Within r2SCAN with HSE06 band edges, a Ca vacancy defect in Ca2TiSnSi2O10 in #2 (in the growth that favours it most) is found to have a formation energy at the VBM for charge state +1 of 3.38 eV, a formation energy at the VBM for charge state -1 of 5.09 eV and a formation energy at the VBM for charge state -2 of 6.92 eV.